Calculated properties

Calculations on the gas-phase dissociative electron attachment e⁻ + [MgBr2]2 → MgBr2⁻ + MgBr2 with ωB97M-V//ωB97X-D3(BJ) (remark: not checked against measurements) yield a thermochemical threshold energy at 0 K of 0.54 eV.
With LDA on r2SCAN+rVV10 geometries, we obtain for a freestanding (111)-oriented ZrO2 thin film 2 cation layers thick, cut from the ferroelectric orthorhombic Pca2_1 phase (bare surfaces, in-plane lattice vectors optimized, as-cleaved areas, polar c-axis, faces assigned from the as-cleaved polarization) (remark: not checked against measurements) an energy of the crystal that it was cut from relative to the bulk monoclinic (P21/c) phase of 40.1 meV per cation.
Calculations on an In atom (with a share of the trapped electrons; neighbours O at 2.14, 2.20, 2.25, 2.26 and 2.27 Å; nearest metal Ga at 2.81 Å; 2.0 Å from the defect) at an O vacancy holding one H (charge -1; as H on metal; the missing O was bonded to 1 In, 2 Ga and 1 Zn; nearest metals Ga at 1.8 Å, In at 2.0 Å, In at 2.2 Å, Zn at 2.5 Å and In at 3.2 Å) in a-In–Ga–Zn–O with cation ratio In:Ga:Zn = 1:2:1 with LAK on r2SCAN geometries (remark: such values missed their lab check, which had only other elements; a learned potential made the glass; the structure isn't a minimum in HSE06; metals trap two of the electrons, and in HSE06 such forms are almost never as stable as charge +1; the sign means little, as η is near 1) yield a quadrupole coupling C_Q of ¹¹⁵In of 105 MHz and a field-gradient asymmetry η of 0.90.
Calculations on P at the F position in rutile F2Mg with DD-RSH-CAM (remark: the host's gap may be too wide) yield a transition level above valence band (+4/+3) of 6.45 eV, a transition level below conduction band (+4/+3) of 7.75 eV, a transition level above valence band (+3/+2) of 6.73 eV, a transition level below conduction band (+3/+2) of 7.47 eV, a transition level above valence band (0/-1) of 9.99 eV and a transition level below conduction band (0/-1) of 4.22 eV.
With LAK on r2SCAN geometries, we obtain for an In atom (bonded to 6 O; 3.67 Å from the defect) at interstitial H (charge +1; as a hydroxyl; nearest metals Zn at 2.3 Å, In at 2.6 Å, In at 2.6 Å, Zn at 2.6 Å and In at 3.0 Å) in a-In–Ga–Zn–O with cation ratio In:Ga:Zn = 4:2:3 (remark: such values missed their lab check, which had only other elements; a learned potential made the glass; the structure isn't a minimum in HSE06; includes a lasting rearrangement of the glass) a quadrupole coupling C_Q of ¹¹⁵In of -222 MHz.
Calculations on Mo(NH2)F3* → MoF3* + NH2* on the Mo/N-terminated β-Mo2N(001) surface with rev-vdW-DF2 yield a Mo-N distance in the transition state (breaking bond) of 3.16 Å, a magnitude of the transition state's imaginary frequency (rigid slab) of 148 cm-1, a net Bader charge on the adsorbate in the transition state of -1.14 e and a zero-point correction to the forward barrier of -0.05 eV.
Calculations on a C atom (bonded to 2 H, C and N; one of 2 alike) of intact adsorbed trimethyl(pyrrolidino)silane on surface of dried amorphous SiO2, with exposed Si atoms under strain and 1.4 free OH per square nanometre (adsorbate coverage of 0.69 per nm²) with r2SCAN ΔSCF on r2SCAN+rVV10 geometries (remark: its lab check passed, but had no case like this; one small patch, and a learned potential made the glass; the surface is metastable, as it has a lower form) yield a core-level C 1s binding energy (from the vacuum level of the adsorbate-free surface, calibrated to one measured line) of 291.81 eV.
Calculations on the gas-phase ion-pair formation e⁻ + SiOI → SiO⁺ + I⁻ + e⁻ with B2GP-PLYP-D3(BJ)//ωB97X-D3(BJ) (remark: not checked against measurements) yield a thermochemical threshold energy at 0 K of 9.27 eV.